According to r²SCAN, S_O (next to 1 Nb) in wolframite-type indium niobate (on 1 of 16 sublattice sites) has a calculated widest gap near the Fermi level of 2.936 eV and a calculated gap between filled and empty levels of 2.936 eV. At the r²SCAN level, PtGaS in P2₁, no. 4 shows a shortest distance between two atoms of 2.356 Å. According to WC, neutral V_Mn in Mn₆CN₂ in P-31m, no. 162 (27-atom host supercell, chemical potentials taken from the elemental phases) (remark: doubtful: it includes the strain energy of another functional's geometry) has a formation energy of 2.1 eV. According to WC, SnGePb₆ in P-42m, no. 111 has a density of states within about 0.4 eV of the Fermi level of 0.293 states/eV per atom. According to PET-OMAD-S (machine-learned potential), Pd substituting for Ge in thortveitite-type In2Ge2O7 in C2/m (1 in 6) has a substitution energy of 6.2 eV. According to LDA, a (100) slab of B₅As₃Sb₂ in C2, no. 5 (7.8 Å thick) has an ionization energy of 5.3 eV. At the WC level, a (11-20) slab of LaNiSb in P6₃/mmc, no. 194 (4.4 Å thick) shows an electron affinity of 3.5 eV. According to RS-DDH, Ga2S2Te in I41md has a calculated widest gap near the Fermi level of 3.212 eV and a calculated gap between filled and empty levels of 3.212 eV. According to PET-OMat-S (machine-learned potential), neutral V_Se in PdTeSe in P2₁/m, no. 11 (48-atom host supercell, chemical potentials taken from the elemental phases) has a formation energy of 0.9 eV. At the TM level, CaMnFeC2 in Fdd2 shows a net magnetic moment of 0.1 μB/atom. According to r²SCAN+D3(BJ), hafnium nitride in P6₃/mmc, no. 194 (remark: doubtful) has a mean Fermi velocity of 5.092 10⁵ m/s. According to rMS-RPBEl, SnGe₇S₂Se₄Te₂ in I4mm, no. 107 (remark: doubtful: it includes the strain energy of another functional's geometry) has an energy of mixing from Sn4SSe2Te and Ge4SSe2Te in the P4mm structure of -3.108 meV/atom. At the HSE06 level, neutral V_Ba in Ba₂PdSe in R-3m, no. 166 (28-atom supercell) shows a calculated widest gap near the Fermi level of 0.620 eV, a calculated gap between filled and empty levels of 0.000 eV and a largest spin moment on one atom of 0.240 μB. At the LDA level, a neutral B-on-As antisite in AlB2P2As in Cmc21 (72-atom cell, from the pure elements) (remark: doubtful: it includes the strain energy of another functional's geometry) shows a formation energy of 2.2 eV. At the PBEsol level, the (11-20) surface of YAlCO in P63mc (3.4 Å film) shows a surface energy of 1.5 J/m2. At the HSE06+D3(BJ) level, tantalum triselenide in P2₁/m, no. 11 shows a calculated band gap of 0.0 eV. Experimentally, it has a band gap of 0 eV (a metal, no gap). According to r²SCAN, C_N in TiMoN₂ in P-3m1, no. 164 (on 1 of 18 sublattice sites) has a density of states within about 0.4 eV of the Fermi level of 0.473 states/eV per atom. According to r²SCAN, a neutral In-on-Al antisite (next to 6 In and 3 La) in LaInAl in P31m (27-atom cell) has a density of states within about 0.4 eV of the Fermi level of 0.560 states/eV per atom. At the HSE06 level, Mg5Au3 in I4/mcm shows a density of states within about 0.4 eV of the Fermi level of 0.222 states/eV per atom. According to WC, neutral Cᵢ in LaScNi₁₀ in Pmmm, no. 47 (24-atom supercell) has a density of states within about 0.4 eV of the Fermi level of 1.169 states/eV per atom, a spin polarisation near the Fermi level of -11.53 %, a net spin moment of the cell of 2.224 μB and a largest spin moment on one atom of 0.193 μB. According to Stillinger-Weber (force field), Hg₂Zn₂S₃Se in Cm, no. 8 has a volume of 23 Å³/atom. According to HSE06, Zr₃Cr₂N₅ in C2/m, no. 12 has a density of states within about 0.2 eV of the Fermi level of 0.259 states/eV per atom, a spin polarisation near the Fermi level of -0.30 % and a largest spin moment on one atom of 2.409 μB. At the PBEsol level, neutral V_Mo (next to 6 Se) in WMo₃Se₇Te in Pm, no. 6 (24-atom supercell) (remark: doubtful) shows a net spin moment of the cell of 0.000 μB. According to LDA, Ag_Mn in φ-Mn₃Al₁₀ (on 1 of 6 sublattice sites) (remark: doubtful: it includes the strain energy of another functional's geometry) has a substitution energy of 1.4 eV.